We ran r²SCAN on the orthorhombic W2SeS3(001) surface (Pnma, #62) and found that its ionization potential is 5.48 eV.

When Ni2PdGe2 (I4/mmm) is calculated with r²SCAN, the crystal density is 8.13 g/cm³, the cohesive energy Ec is 4.49 eV atom⁻¹ and the D(EF) is 0.252 per eV per atom.